First-principles data

HSEsol run on Cu2Ga2Se3S (space group C2) finished: CBM effective mass = 0.13 m0
r²SCAN run on tetragonal BeZnGeSiAs4 (space group I-4) finished: mean atomic volume = 20.7 A^3/atom
GGA-PBEsol run on tetragonal KLi2BP2 (space group I4/mmm) finished: second-order elastic constant C13 = 22.02 GPa, second-order elastic constant C33 = 65.67 GPa, second-order elastic constant C44 = 3.20 GPa, isotropic Poisson ratio (VRH) = 0.361
HSE run on MnIn2 (space group P4/mmm) finished: mean atomic volume = 24.1 A^3/atom
r2SCAN+SOC run on rhombohedral ordered Mg0.25Cd0.75S0.5Se0.5 (space group R3m), (0001) plane strained biaxially by +2%, remaining dimensions unchanged finished: calculated Eg^dir = 0.820 eV
r2SCAN+rVV10 run on orthorhombic Ta5Al (space group Cmmm) finished: E_form = -0.08 eV per atom
r²SCAN run on rhombohedral AgYSSe (space group R3m) finished: CBM effective mass = 0.95 m0
r²SCAN run on orthorhombic Sr2CdO3 (space group Immm) finished: CBM effective mass = 0.34 m0
r²SCAN run on tetragonal MgGa2GeN4 (space group I-42m), -1.5% strain along [001], no Poisson relaxation finished: wavenumber of the lowest-lying optical phonon at the Brillouin zone centre (negative if imaginary) = 210.0 cm-1
r²SCAN run on YAsO2S (space group P3m1) finished: E_form = -1.97 eV per atom
TPSSh run on RbBrF6 (space group R-3m) finished: calculated band gap = 4.99 eV
GGA-PBEsol run on cubic Rb2SiH6 (space group Fm-3m) finished: hole effective mass (harmonic mean over directions) = 1.250 m0, modulus of rigidity (Hill average) = 10.81 GPa, E_VRH = 27.28 GPa, second-order elastic constant C11 = 32.67 GPa, second-order elastic constant C12 = 12.28 GPa, second-order elastic constant C44 = 11.24 GPa
GGA-PBEsol run on rhombohedral Be3MgSeTe3 (space group R3m), -2.4% [0001] uniaxial strain finished: strain energy Es = 4.706 meV per atom, uniaxial stress (+ tensile, − compressive) = -2.710 GPa
PET-OMat-S (machine-learned potential) run on tetragonal EuB2 (space group I4/mmm) (remark: not the ground state) finished: second-order elastic constant C11 = 60.43 GPa, second-order elastic constant C12 = 65.30 GPa, second-order elastic constant C13 = -12.16 GPa, second-order elastic constant C33 = 178.2 GPa, second-order elastic constant C44 = -81.46 GPa
DFT-LDA run on triclinic Cs2SeSO5 (space group P1) (remark: doubtful) finished: hole effective mass (harmonic mean over directions) = 5.643 m0
DFT-LDA run on monoclinic Na2TlInBr4 (space group P2/m) finished: E_form = -1.31 eV per atom